First-principles data

1. m-HfO2, W at the Hf position complexed with Al at the Hf position, charge -2, spin 3/2, about C1 symmetry, nucleus: Hf with 7 O at 2.03 to 2.27 Å, 3.12 Å from the atom with the most spin: DD-PBE0 on HSE06 geometries (remark: hardly checked against measurements for such a metal; the isotropic part lacks core polarization) ¹⁷⁷Hf Fermi contact hyperfine interaction 6.78 MHz, ¹⁷⁷Hf anisotropic hyperfine parameter b (A∥ = a + 2b) 0.16 MHz
2. amorphous SiO2 with 4.1 OH per nm², band of the Si-O stretch of OH bonded to Hf and Si (one mode per cell) at the reacting site after the step O-H* + O-Hf(OH)3* → (O)2Hf(OH)2* + H2O (earlier: HfCl4 binds at O-H and loses Cl as HCl, then H2O replaces the grafted group's Cl with OH, releasing HCl (three times)), 1.5 nm² cell: PBEsol (remark: not checked against measurements; one small patch, and a learned potential made the glass; the product may have lower forms) absolute IR intensity A per cell (E-field perpendicular to the surface) 12 km/mol